DFT results

According to the study of adsorption in BEEF-vdW (on RPBE's structures), the (210) facet of NiPdSi [Pnma, #62] (slab: large) has a standard deviation of the carbon adsorption energy over the BEEF-vdW ensemble of 0.38 eV, a standard deviation of the oxygen adsorption energy over the BEEF-vdW ensemble of 0.17 eV and a BEEF-vdW error estimate for the adsorption energy of carbon relative to that of oxygen of 0.43 eV.

According to the study of adsorption in BEEF-vdW (on RPBE's structures), the (0001) facet of Ni6Rh3Sb7Te5 [P31m, #157] (slab: large) has a standard deviation of the carbon adsorption energy over the BEEF-vdW ensemble of 0.25 eV, a σ(E_ads) of CH3 from the BEEF-vdW ensemble of 0.19 eV and a Bayesian error estimate (BEEF-vdW) for the difference in carbon and CH3 adsorption energies of 0.38 eV.

At the the study of adsorption in BEEF-vdW (on RPBE's structures) level, the (111) facet of Pd6Zn2B [Fm-3m, #225] (slab: large) shows a standard deviation of the carbon adsorption energy over the BEEF-vdW ensemble of 0.45 eV, a σ(E_ads) of CH3 from the BEEF-vdW ensemble of 0.16 eV and a Bayesian error estimate (BEEF-vdW) for the difference in carbon and CH3 adsorption energies of 0.37 eV.

According to the study of adsorption in BEEF-vdW (on RPBE's structures), the (112) facet of TiAl3-type VPt3 (slab: large) has a standard deviation of the carbon adsorption energy over the BEEF-vdW ensemble of 0.36 eV, a standard deviation of the oxygen adsorption energy over the BEEF-vdW ensemble of 0.22 eV and a BEEF-vdW error estimate for the adsorption energy of carbon relative to that of oxygen of 0.39 eV.